Computed values

crystal, case, theory, remark, Fermi-level-independent charge state in the band gap of amorphous InGaZnO4 [e]
near-interface W_Ga in a-SiO2/a-InGaZnO4 (model 2), 6.8 Å into the amorphous InGaZnO4 from interface 1, TASK, one site in one model; shallow levels aren't counted; includes a wider rearrangement of the stack, 3
extra H atom at an interstitial site near the amorphous Al2O3/amorphous InGaZnO4 interface, "4.7 Å into the amorphous InGaZnO4 from interface 1, bonded to 1 O at charge +1, bonded to 1 In + 1 Zn at charge -1", HSE, one site in one model; shallow levels aren't counted; includes a wider rearrangement of the stack, 1
near-interface Sn_Ga in an a-HfO2/a-InGaZnO4 stack, 6.2 Å into the amorphous InGaZnO4 from interface 1, HISS, one site in one model; shallow levels aren't counted, 1